Q: What does r²SCAN+U give for NiMn(SeO4)2 in P-3m1, #164?
A: The electron mass (in the ab plane) is 0.37 m_e and the electron mass (along c) is 0.84 m_e.

Task: estimate the DFT-r2SCAN result for K3NaRh2O6 in C2/m, #12.
Answer: field gradient Vzz (Na) 1.39 ×10²¹ V/m², field gradient's asymmetry (Na) 0.12, quadrupole coupling size (Na) 3.48 MHz, highest NQR line (Na) 1.75 MHz, field gradient Vzz (Rh) -6.75 ×10²¹ V/m² and field gradient's asymmetry (Rh) 0.09

Task: estimate the DFT-r2SCAN result for Ca2RhCuIn in Imm2.
Answer: bulk modulus 63 GPa

Q: What does DFT-r2SCAN give for MnPdAs2 in Pmn21?
A: The energy of formation is -0.36 eV/atom.

Task: estimate the DFT-r2SCAN result for Li2CaCeF8 in I-4, #82.
Answer: hole mass (in the ab plane) 15 m_e and hole mass (along c) 7.1 m_e

Task: estimate the r²SCAN+U result for Li5CrBr2Cl6 in Cmmm.
Answer: energy of formation -1.78 eV/atom

Q: What does r²SCAN shifted to the HSE06 gap give for Rb2AuF5 in P4/mmm, #123?
A: The refractive index at long wavelengths is 1.51, the electronic permittivity is 2.28, the refractive index at 589 nm is 1.53, the birefringence at long wavelengths is 0.108, the birefringence at 589 nm is 0.119 and the onset of direct absorption at 1 per μm is 5.21 eV.

Q: What does r²SCAN+U give for Ac2CuMnO6 in C2/m, #12?
A: The energy of formation is -2.72 eV/atom.

Q: What does r²SCAN shifted to the HSE06 gap give for CeThN3H in P3m1?
A: The refractive index at long wavelengths is 2.79, the electronic permittivity is 7.78, the refractive index at 589 nm is 3.17, the birefringence at long wavelengths is 0.080, the birefringence at 589 nm is 0.166 and the onset of direct absorption at 1 per μm is 2.42 eV.

Task: estimate the r²SCAN+rVV10 shifted to the HSE06 gap result for SiP in C2/m, #12.
Answer: theoretical onset above band gap 0.68 eV, onset of direct absorption at 10 per μm 3.22 eV, direct absorption at 589 nm 0.46 per μm and efficiency of an ideal solar cell 0.5 μm thick by direct absorption 14.8 %

Q: What does r²SCAN+U give for AcMoO4 in I4_1/a, #88?
A: The energy above hull is 15 meV/atom, the density is 6.97 g/cm³ and the formation energy with spin-orbit coupling is -2.848 eV/atom.

Task: estimate the DFT-r2SCAN result for Ti2Pd2Au in Cmcm, #63.
Answer: mean interband ε2 from 800 to 2500 nm 30

Q: What does DFT-r2SCAN give for Ba5Ir2 in C2/c, #15?
A: The states at the Fermi level per eV per atom of its element (Ba 5d) is 0.54 and the states at the Fermi level per eV per atom of its element (Ir 5d) is 0.22.

Task: estimate the DFT-HSE06 result for AlCrSe3 in P21/m.
Answer: theoretical band gap 1.78 eV

Q: What does DFT-r2SCAN give for La2PdCu3P4 in P-4m2, #115?
A: The mean Bader charge (La) is 1.64 e, the mean Bader charge (Pd) is -0.36 e, the mean Bader charge (Cu) is 0.15 e and the mean Bader charge (P) is -0.84 e.

Task: estimate the DFT-r2SCAN result for CaY2ScS4 in P2/m, #10.
Answer: elastic constant (C44) 74.8 GPa, elastic constant (C55) 74.9 GPa, elastic constant (C66) 56.0 GPa, elastic constant (C15) -27.1 GPa, elastic constant (C25) 27.8 GPa and elastic constant (C35) -1.4 GPa

Task: estimate the DFT-r2SCAN result for BaZnSn in P4/nmm, #129.
Answer: nearest neighbours (Zn–Sn) 2.87 Å and nearest neighbours (Ba–Zn) 3.39 Å

Task: estimate the r²SCAN shifted to the HSE06 gap + spin-orbit coupling result for MgBeTe2 in P-4m2, #115.
Answer: refractive index at long wavelengths 2.45, electronic permittivity 5.98, refractive index at 589 nm 2.60, birefringence at long wavelengths 0.013, birefringence at 589 nm 0.014 and onset of direct absorption at 1 per μm 3.13 eV

Task: estimate the r²SCAN+U result for Ca2BiNiO6 in P2_1/m, #11.
Answer: site moments (Ni) 1.30 μB

Q: What does DFT-r2SCAN give for Pd12PtSb3 in P4/mmm?
A: The absorption of a small sphere in water (400 to 700 nm) is 14 μm²/μm³ and the absorption of a small sphere in water (700 to 1350 nm) is 3.6 μm²/μm³.

Task: estimate the r²SCAN+rVV10 result for KPb2LaSe4 in P2/m.
Answer: electron density of states mass 0.47 m_e, effective density of conduction states at 300 K 8e+18 per cm³, distance to the next conduction band 0.42 eV, hole mass 0.84 m_e, hole density of states mass 0.81 m_e and effective density of valence states at 300 K 1.8e+19 per cm³

Task: estimate the DFT-r2SCAN result for TaNb3S6 in P6_322, #182.
Answer: mean electron mass 0.79 m_e

Q: What does r²SCAN+U give for Mn2CrV3(PO4)6 in P1, #1?
A: The theoretical band gap is 0.47 eV.

Task: estimate the DFT-r2SCAN result for CoNi5Pt2 in C2/m, #12.
Answer: volume 11.9 Å³/atom